First-principles data

DFT (r2SCAN) gives Cr₂PdNa₃Se₆ (C2/m, #12) an energy separation between the spin-up and spin-down valence band maxima of 0.52 eV and an E_CBM(opposite spin) − E_CBM of 0.01 eV.